DFT results

crystal; symmetry; system; method; remark; result
SbAs2P; No. 6; -; DFT (PBE); -; near-Fermi-level density of states (DOS, window half-width ≈ 0.4 eV) 0.207 states/eV per atom
CaInAl2As; No. 156; Pb_Al (4-fold site), site fraction 1/12; DFT-LDA; -; near-Fermi-level density of states (DOS, window half-width ≈ 0.4 eV) 0.398 states/eV per atom
LiFeP; No. 129; Co_Fe, site fraction 1/8; r2SCAN meta-GGA; -; near-Fermi-level density of states (DOS, window half-width ≈ 0.4 eV) 0.409 states/eV per atom
WMo2ReSe8; Pmm2; -; GFN1-xTB (tight binding); doubtful: it relaxed to a cell whose proportions differ from the given one's by over 8%; near-Fermi-level density of states (DOS, window half-width ≈ 0.4 eV) 0.245 states/eV per atom
WVS2Se2; No. 187; -; DFT-LDA; -; "near-Fermi-level density of states (DOS, window half-width ≈ 0.4 eV) 0.412 states/eV per atom; near-EF spin polarization -1.53 %; maximum site-projected spin moment 0.155 μ_B"
beta-brass (CuZn); -; Li_Zn, 25% Li-doped; WC; -; near-Fermi-level density of states (DOS, window half-width ≈ 0.4 eV) 0.268 states/eV per atom
InLiO; P4/mmm; neutral In-on-Li antisite, 24-atom cell; DFT-LDA; -; near-Fermi-level density of states (DOS, window half-width ≈ 0.4 eV) 0.148 states/eV per atom
SrHfZn4Sb4; No. 10; In_Zn (7-fold site), 12.5% In-doped; DFT (PBE); -; near-Fermi-level density of states (DOS, window half-width ≈ 0.4 eV) 0.374 states/eV per atom
Ba2Mg3HfZrCo2; No. 6; -; r2SCAN meta-GGA; -; near-Fermi-level density of states (DOS, window half-width ≈ 0.4 eV) 0.785 states/eV per atom
ordered TiSi0.5Ge0.5; No. 51; Sb_Si, 25% Sb-doped; DFT-LDA; -; near-Fermi-level density of states (DOS, window half-width ≈ 0.4 eV) 0.722 states/eV per atom
CoNiSi4; No. 166; Sn_Si (10-fold site), 6.25% Sn-doped; DFT (PBE); -; near-Fermi-level density of states (DOS, window half-width ≈ 0.4 eV) 0.198 states/eV per atom
Ta4NbVC4; No. 12; Zr_Ta (site 1 of 2), 12.5% Zr-doped; DFT-LDA; -; near-Fermi-level density of states (DOS, window half-width ≈ 0.4 eV) 0.342 states/eV per atom